Calculated properties

Calculations on the (11-20) surface of HfPdNiAl (P-6m2) (4.1 Å film) with r2SCAN yield a density of states within about 0.2 eV of the Fermi level of 0.724 states/eV per atom. With BEEF-vdW, we obtain for an Au7Ag5(010) slab (C2/m, no. 12) (slab thickness = 4.3 Å) a density of states within about 0.2 eV of the Fermi level of 0.283 states/eV per atom. Calculations on a Pd4Si(100) slab (P4/nbm, no. 125) (slab thickness = 11.0 Å) with HSE06 yield a density of states within about 0.2 eV of the Fermi level of 0.291 states/eV per atom. Calculations on a RuSn2(100) slab (I4/mcm, no. 140) (slab thickness = 15.9 Å) with vdW-DF-cx yield a density of states within about 0.2 eV of the Fermi level of 0.723 states/eV per atom.